r2SCAN predicts that the P21/c monoclinic phase of Hf0.25Zr0.75O2 with Y dopants at 12.5% of cation sites and charge-neutralizing O vacancies at 3.12% of sites (fully relaxed Zr21Hf7Y4O62 supercell, one special quasi-random structure) (remark: not checked against measurements) has a minimum pseudocubic lattice parameter of 5.189 Å, an intermediate edge length of the pseudocubic cell of 5.230 Å and a longest edge of the pseudocubic cell of 5.345 Å.
HSE06 predicts that Mo-doped m-ZrO2 (space group P21/c), 6.25% Mo and 3.12% charge-compensating vacancies on the cation sites (fully relaxed Zr29Mo2O64 supercell, one special quasi-random structure) (remark: not checked against measurements) has a minimum pseudocubic lattice parameter of 5.144 Å, an intermediate edge length of the pseudocubic cell of 5.190 Å and a longest edge of the pseudocubic cell of 5.301 Å.